Calculated properties

monoclinic SnRhS3 [P21/m]; r²SCAN+rVV10; perceptual lightness L*: 69; redness (a*): 1; CIELAB b* (+ yellow, − blue): 1; C*_ab: 1